Simulation summary

| crystal | system | functional | remark | result |
|---|---|---|---|---|
| β-Si3N4(0001) surface with OH and NH densities of 6.0 and 6.0 nm⁻², respectively | reaction Ru(chd)(CO)3 → Ru(chd)(CO)2* + CO (Ru(chd)(CO)3 = tricarbonyl(1,3-cyclohexadiene)ruthenium), 1.50 nm² slab cell, gas phase at 10 Pa | transition-state theory on HSE06-D3(BJ)//r²SCAN+rVV10 | r2SCAN+rVV10 missed its lab check on sticking probabilities; the slab has a lower form | Arrhenius activation energy for reaction from the adsorbed state (250 °C) 1.55 eV; log10 of the first-order rate constant for reaction of the adsorbed species, in s⁻¹, at 250 °C -1.7; log10 kr (reverse reaction, kr in s⁻¹) at 250 °C 10.0; log10 of the reaction probability per impingement at T = 250 °C -14.2 |
| polar orthorhombic (Pca21) ZrO2 with Ga on 6.25% of the cation sites and compensating vacancies on 1.56% of the O sites | (111) film at +2% biaxial strain, one quasi-random Zr30Ga2O63 cell, single domain, axis 1 the long one and 3 along the polarization as counted from fluorite | r2SCAN | not checked against measurements; the polar phase is strongly distorted | stiffness coefficient C44 66 GPa; stiffness coefficient C55 -19 GPa; stiffness coefficient C66 70 GPa |